Calculated properties

M-phase (P21/c) HfO2 (-111) film with 5 layers of metal ions and vacuum on both sides, 1 O removed per 44 Å² of each surface, with 2 F added in place of each
functional: r²SCAN+rVV10
remark: not checked against measurements
average bond length d_avg of F at the surface (cation coordination number 1): 2.04 angstrom
mean q_Bader of surface F bound to 1 cation: -0.77 e
average bond length d_avg of surface F coordinated to 2 metal atoms: 2.13 angstrom
average Bader charge on surface F atoms bonded to 2 cations: -0.76 e
average bond length d_avg of surface O coordinated to 3 metal atoms: 2.12 angstrom
average Bader charge on surface O atoms bonded to 3 cations: -1.30 e